{"formula": "PSeBr", "sg": "P2_1/c, #14", "xc": "r2SCAN+rVV10", "ΔEf [eV per atom]": -0.20}
{"formula": "BaSi2", "sg": "P6/mmm, #191", "xc": "r2SCAN", "magnetic moment per atom [μ_B/atom]": 0.00}
{"formula": "HfGeO4", "sg": "I4_1/a, #88", "xc": "r2SCAN", "shallow-donor binding energy in the hydrogenic effective-mass approximation [meV]": 78.7, "donor Bohr radius [Å]": 5.7, "static dielectric constant for point-charge screening": 16.1}
{"formula": "ZrV4O12", "sg": "R-3", "xc": "r2SCAN+U", "density ρ [g/cm^3]": 2.92, "energy above the convex hull of competing phases [meV/atom]": 27}
{"formula": "Ni5PtN2", "sg": "Cmmm", "xc": "r2SCAN", "remark": "the magnetic order is undecided", "magnetic moment per atom [μ_B/atom]": 0.07}
{"formula": "CdI2-type IrTe2", "xc": "rev-vdW-DF2", "ΔEf [eV per atom]": -0.24}
{"formula": "SrErPt4", "sg": "F-43m, #216", "xc": "r2SCAN", "remark": "4f moments left out", "magnetic moment per atom [μ_B/atom]": 0.00}
{"formula": "La3YS6", "sg": "P2_1/m, #11", "xc": "r2SCAN+rVV10", "modulus of rigidity [GPa]": 38, "Young's modulus of elasticity [GPa]": 98}